Calculated properties

| Compound | Case | Functional | Remark | Free energy of TS1 (Ge–O formation with H transfer) relative to the isolated reactants at 25 °C [kJ/mol] |
|---|---|---|---|---|
| NH$_{3}$-mediated hydrolytic Ge–Ge scission of GeH(GeH$_{3}$)(OH)-GeH$_{3}$, a cluster model for germanium, in water | plus 3 explicit H2O, etchant conc. 1 M, proceeding associatively | ωB97M-V/C-PCM//B3LYP-D4 | this method missed its lab check; in ωB97M-V/SMD it lies below a neighboring minimum, so is no barrier from that side | 53.4 |